Computed values

## IrMnMoGe [F-43m], uniaxially strained by -1% along [001]
r2SCAN meta-GGA results
remark: doubtful
density of states N(E) averaged over approximately EF ± 0.2 eV: 0.312 states/eV per atom
average Fermi velocity: 3.224 10⁵ m/s
spin polarization ratio near the Fermi energy: 79.91 %
largest local spin magnetic moment μ_spin: 3.254 μB
orbital magnetic moment of the most magnetic element: 0.050 μB
strain energy: 0.939 meV/atom

## SnCdPb2S4 [Pmm2]
SCAN results
cell volume per atom: 24.5 A^3/atom

## TaMoCo3Al3 [Pmm2]
rVV10 results
formation energy: -0.17 eV per atom

## Sn2Pb3MgS6 [P3m1]
HSE06 hybrid DFT results
calculated min. direct gap: 0.510 eV

## LiNa5SbAs [R3m]
HSE06 hybrid DFT results
cell volume per atom: 26.0 A^3/atom

## C6H18Si2Po [C2/c]
PET-MAD-S 1.6+D3(BJ) (machine-learned potential) results
formation energy: -0.20 eV per atom

## WSc6O12 [R-3], under biaxial strain of -1.2% in the (0001) plane
DFT (PBEsol) results
hole effective mass mh* harmonically averaged over directions: 1.141 m_0
strain energy: 3.592 meV/atom
mean in-plane stress σ∥ (positive = tensile): -4.014 GPa

## CaCoSb2 [P4/nmm]
rMS-RPBEl results
net magnetic moment μ: 0.16 μ_B/atom

## MoTa3C4 [Pm-3m]
optB88-vdW results
cell volume per atom: 11.1 A^3/atom

## Ni6GaZr [P4/mmm]
PBEsol+DMFT results
calculated energy band gap: 0.00 eV

## Rh7Al [Fm-3m]
PET-OMat-S (machine-learned potential) results
K0: 228 GPa

## Co2Pt3Mo3 [Pmm2], same cell size and shape as Mo3Ru3Co2
r2SCAN meta-GGA results
net magnetic moment μ: 0.41 μ_B/atom

## Au3AgPd2Cr2 [Fmmm]
MACE-MPA-0 (machine-learned potential) results
K0: 133 GPa

## Cs2KTiF6 [Fm-3m], -1.5% biaxial strain in the (111) plane
DFT (PBEsol) results
remark: doubtful: the cells may be in different spin or electronic states, so their differences needn't come from the stated change
density of states N(E) averaged over approximately EF ± 0.2 eV: 0.715 states/eV per atom
strain energy: 0.633 meV/atom

## Sn2Cr5V [P-4m2]
TM results
density of states N(E) averaged over approximately EF ± 0.2 eV: 0.883 states/eV per atom

## InBPAs [Pmn21]
r2SCAN meta-GGA results
cell volume per atom: 19.0 A^3/atom

## Pd7Pb [Fm-3m], at 2 GPa
HSE06 hybrid DFT results
density of states N(E) averaged over approximately EF ± 0.2 eV: 0.771 states/eV per atom

## rhombohedral perovskite AlBiO3, under biaxial strain of +2% in the (10-10) plane
mBJ results
calculated energy band gap: 4.07 eV

## IrUSb [F-43m]
r2SCAN meta-GGA results
cell volume per atom: 23.8 A^3/atom

## InCo2MnN [P4/mmm], uniaxially strained by -0.8% along [001]
DFT (PBEsol) results
calculated energy band gap: 0.00 eV

## TaAu2Cu [P4/mmm]
EAM (force field) results
remark: doubtful: it relaxed to a cell whose proportions differ from the given one's by over 8%
lowest zone-centre optic mode frequency (negative when imaginary): 75.76 cm-1

## tungstic oxide [P-421m], uniaxially strained by -1.6% along [001]
SOGGA11 results
remark: doubtful
me*: 0.32 m_0
experiment: unstrained WO3 (P21/c): electron mass = 0.9 m_e (298 K, approximate value)

## guanajuatite (bismuth triselenide), under +0.75% shear between [010] and [001]
DFT (PBEsol) results
strain energy: 0.132 meV/atom
shear stress τ: 0.200 GPa

## LiNbO2 [P63/mmc], +3% uniaxial strain along [1-100], other dimensions held
HSE06 hybrid DFT results
calculated min. direct gap: 2.171 eV
hole effective mass mh* harmonically averaged over directions: 0.610 m_0
strain energy: 10.84 meV/atom
uniaxial stress (tension positive): 12.66 GPa